Calculated properties

Cs2LaPu3O12 [C2/m, No. 12] | r²SCAN+U | ⟨V_Bader⟩(Cs): 38.5 Å3 | ⟨V_Bader⟩(La): 18.7 Å3 | ⟨V_Bader⟩(Pu): 13.8 Å3 | ⟨V_Bader⟩(O): 15.9 Å3
Ba2PdGa3Sn4 [P-4m2] | DFT (r2SCAN) | ⟨V_Bader⟩(Ba): 27.9 Å3 | ⟨V_Bader⟩(Pd): 24.9 Å3 | ⟨V_Bader⟩(Ga): 22.5 Å3 | ⟨V_Bader⟩(Sn): 28.9 Å3
BaAgTe2S4 [I-42m, No. 121] | r²SCAN+rVV10 | ⟨V_Bader⟩(Ag): 20.1 Å3 | ⟨V_Bader⟩(Ba): 25.4 Å3 | ⟨V_Bader⟩(Te): 27.0 Å3 | ⟨V_Bader⟩(S): 25.2 Å3
Sr2P2Se6 [P21/c] | r²SCAN+rVV10 | ⟨V_Bader⟩(Sr): 19.6 Å3 | ⟨V_Bader⟩(P): 14.7 Å3 | ⟨V_Bader⟩(Se): 33.0 Å3
La2Pd3PtSn2 [P3m1, No. 156] | DFT (r2SCAN) | ⟨V_Bader⟩(La): 21.4 Å3 | ⟨V_Bader⟩(Pd): 21.4 Å3 | ⟨V_Bader⟩(Pt): 24.9 Å3 | ⟨V_Bader⟩(Sn): 22.9 Å3
C7H6N2S3 [P21/c, No. 14] | r²SCAN+rVV10 | ⟨V_Bader⟩(C): 9.8 Å3 | ⟨V_Bader⟩(H): 4.1 Å3 | ⟨V_Bader⟩(N): 16.0 Å3 | ⟨V_Bader⟩(S): 26.6 Å3
Rb4LaY3Te8 [R-3m, No. 166] | r²SCAN+rVV10 | ⟨V_Bader⟩(Rb): 29.8 Å3 | ⟨V_Bader⟩(La): 23.4 Å3 | ⟨V_Bader⟩(Y): 16.8 Å3 | ⟨V_Bader⟩(Te): 51.3 Å3
Na3(CO3)F [R-3c] | DFT (r2SCAN) | ⟨V_Bader⟩(Na): 8.0 Å3 | ⟨V_Bader⟩(C): 3.4 Å3 | ⟨V_Bader⟩(O): 15.5 Å3 | ⟨V_Bader⟩(F): 15.6 Å3
PdSbSe3 [P21/m, No. 11] | r²SCAN+rVV10 | ⟨V_Bader⟩(Pd): 16.5 Å3 | ⟨V_Bader⟩(Sb): 21.4 Å3 | ⟨V_Bader⟩(Se): 25.9 Å3
Pd6P [P21/c, No. 14] | DFT (r2SCAN) | ⟨V_Bader⟩(Pd): 15.8 Å3 | ⟨V_Bader⟩(P): 10.4 Å3
CuNiGaF6 [P-31c] | r²SCAN+U | ⟨V_Bader⟩(Cu): 12.7 Å3 | ⟨V_Bader⟩(Ni): 9.0 Å3 | ⟨V_Bader⟩(Ga): 6.6 Å3 | ⟨V_Bader⟩(F): 13.0 Å3
Li3Sc3SnGe2 [P-62m, No. 189] | DFT (r2SCAN) | ⟨V_Bader⟩(Li): 3.4 Å3 | ⟨V_Bader⟩(Sc): 12.9 Å3 | ⟨V_Bader⟩(Sn): 45.1 Å3 | ⟨V_Bader⟩(Ge): 35.1 Å3
Ba2PdPt3As4 [P-4m2, No. 115] | DFT (r2SCAN) | ⟨V_Bader⟩(Ba): 23.6 Å3 | ⟨V_Bader⟩(Pd): 19.3 Å3 | ⟨V_Bader⟩(Pt): 22.5 Å3 | ⟨V_Bader⟩(As): 19.1 Å3
Ca2NiAgN [P4/mmm, No. 123] | DFT (r2SCAN) | ⟨V_Bader⟩(Ca): 13.5 Å3 | ⟨V_Bader⟩(Ni): 18.4 Å3 | ⟨V_Bader⟩(Ag): 31.3 Å3 | ⟨V_Bader⟩(N): 14.1 Å3
UHfN2 [R-3m, No. 166] | DFT (r2SCAN) | ⟨V_Bader⟩(U): 17.9 Å3 | ⟨V_Bader⟩(Hf): 10.8 Å3 | ⟨V_Bader⟩(N): 11.8 Å3
C4H6Cl4N2Zr [P21/c, No. 14] | r²SCAN+rVV10 | ⟨V_Bader⟩(Zr): 11.4 Å3 | ⟨V_Bader⟩(C): 9.8 Å3 | ⟨V_Bader⟩(N): 19.2 Å3 | ⟨V_Bader⟩(H): 5.8 Å3 | ⟨V_Bader⟩(Cl): 32.9 Å3
CaSnTeO6 [P-31c, No. 163] | DFT (r2SCAN) | ⟨V_Bader⟩(Ca): 12.5 Å3 | ⟨V_Bader⟩(Sn): 10.1 Å3 | ⟨V_Bader⟩(Te): 8.5 Å3 | ⟨V_Bader⟩(O): 15.0 Å3
Ag6Te2Se [C2/m] | DFT (r2SCAN) | ⟨V_Bader⟩(Ag): 21.1 Å3 | ⟨V_Bader⟩(Te): 30.3 Å3 | ⟨V_Bader⟩(Se): 25.0 Å3
Ca2MgAg4Zn3 [P-4m2, No. 115] | DFT (r2SCAN) | ⟨V_Bader⟩(Ca): 15.2 Å3 | ⟨V_Bader⟩(Mg): 7.7 Å3 | ⟨V_Bader⟩(Ag): 27.3 Å3 | ⟨V_Bader⟩(Zn): 20.2 Å3
LaInTeO6 [P312] | DFT (r2SCAN) | ⟨V_Bader⟩(La): 19.6 Å3 | ⟨V_Bader⟩(In): 11.8 Å3 | ⟨V_Bader⟩(Te): 8.5 Å3 | ⟨V_Bader⟩(O): 15.0 Å3
SrCo(SeO4)2 [R-3] | r²SCAN+U | ⟨V_Bader⟩(Sr): 17.6 Å3 | ⟨V_Bader⟩(Co): 9.1 Å3 | ⟨V_Bader⟩(Se): 8.1 Å3 | ⟨V_Bader⟩(O): 13.9 Å3
Rb5Te3 [I4/m] | r²SCAN+rVV10 | ⟨V_Bader⟩(Rb): 30.8 Å3 | ⟨V_Bader⟩(Te): 60.0 Å3
KSO3Cl (potassium chlorosulfate) [Pnma, No. 62] | DFT (r2SCAN) | ⟨V_Bader⟩(K): 20.5 Å3 | ⟨V_Bader⟩(S): 4.8 Å3 | ⟨V_Bader⟩(Cl): 28.2 Å3 | ⟨V_Bader⟩(O): 18.2 Å3
La3Co2Ga4 [C2/m] | DFT (r2SCAN) | ⟨V_Bader⟩(La): 23.5 Å3 | ⟨V_Bader⟩(Co): 17.1 Å3 | ⟨V_Bader⟩(Ga): 22.7 Å3